Simulation summary

monoclinic BaSc3Te6 [C2/m], (021) facet by r²SCAN -> E_surf 0.3 J/m²
tetragonal NaLiTlBi [P4/nmm], (100) facet by r²SCAN -> E_surf 0.4 J/m²
orthorhombic ZnIn2GeN4 [Pmn21], (100) facet by r2SCAN+rVV10 -> E_surf 1.8 J/m²
tetragonal Cs3LiZnSe2I2 [I-4m2], (112) facet by r²SCAN -> E_surf 0.2 J/m²
tetragonal BiTh2Te3 [P-4m2], (111) facet by r2SCAN+rVV10 -> E_surf 0.6 J/m²
monoclinic Zr2Tc2C3 [C2/m], (101) facet by PBEsol -> E_surf 2.4 J/m²
cubic Sm2RhAg [Fm-3m], (110) facet by r²SCAN -> E_surf 1.0 J/m²
CsTaBr6 [R-3], (01-12) surface by r2SCAN+rVV10 -> E_surf 0.2 J/m²
rhombohedral K4Zn7Sn6Sb10 [R3m], (01-12) facet by r²SCAN (remark: may be polar) -> E_surf 0.5 J/m²
rhombohedral LiCaLuMg13Se15S [R3m], (11-20) facet by r²SCAN -> E_surf 0.8 J/m²
trigonal LaAl2Si2 [P-3m1], (0001) facet by r²SCAN -> E_surf 0.9 J/m²
ZrI3 [Pmmn], (010) surface by r2SCAN+rVV10 -> E_surf 0.1 J/m²